[r2SCAN+rVV10] amorphous Nb2O5, reaction Nb-O + CH3OH → Nb-OCH3 + H-O of one molecule with one Nb-O bond, at one 1.8 Å bond picked for a low product, with the attacked Nb bonded to 5 O, and the leaving O to 2 Nb at an angle of 142° to the bond, at the transition state (remark: a learned potential made the glass; other bonds change too; the attacked bond doesn't fully break): Bader charge on the attacked Nb atom = 2.85 e, QTAIM charge of the leaving O atom = -1.21 e, Bader charge q of the O from the incoming molecule = -1.21 e, Bader charge of the transferred hydrogen = 0.63 e